Computed values

Ca4N4SeS (C2); HISS; mixing enthalpy with respect to C2/c Ca<sub>2</sub>N<sub>2</sub>S and C2/c Ca<sub>2</sub>N<sub>2</sub>Se 3.823 meV atom⁻¹